Calculations on Rh3In5GaTe (#42) with r2SCAN yield a shear modulus of 40 GPa and an E-modulus of 106 GPa. With r2SCAN, we obtain for MgPt (#194) a shear modulus of 31.5 GPa and an E-modulus of 87.4 GPa. With r2SCAN, we obtain for HfPt6Sn (#123) a shear modulus of 82 GPa and an E-modulus of 220 GPa. Calculations on HfMo6S14I4Br2Cl6 (#12) with r2SCAN+D4 yield a shear modulus of 9 GPa and an E-modulus of 24 GPa. With r2SCAN, we obtain for Ag2CuNbTe4 (P-42m) a shear modulus of 14 GPa and an E-modulus of 35 GPa. With r2SCAN, we obtain for Sc4Ir3Hg2 (#139) a shear modulus of 49 GPa and an E-modulus of 129 GPa. With r2SCAN, we obtain for LiSc12(NH)(NH2)5F30 (#1) a shear modulus of 28 GPa and an E-modulus of 61 GPa. With r2SCAN, we obtain for LaNiO3 (R-3c) a shear modulus of 80 GPa and an E-modulus of 210 GPa.